First-principles data

Task: estimate the DFT-HSE06 result for a 2D slab of ordered In0.75Ga0.25Te0.5Se0.5 (in-plane uniaxial ε = -1%, ⊥ shortest lattice translation).
Answer: theoretical band gap 2.10 eV

Task: estimate the DFT-r2SCAN result for LiTi3S6 (P-3m1) (+3% (0001) biaxial strain).
Answer: theoretical band gap 0.00 eV

Task: estimate the DFT-PBEsol result for ordered Hf0.75Zr0.25SiS (I4mm) (+0.8% (100) biaxial strain).
Answer: theoretical band gap 0.00 eV

Q: What does DFT-PBE give for PtNiSi2 (Pmn21) (-3% (001) biaxial strain)?
A: The theoretical band gap is 0.00 eV.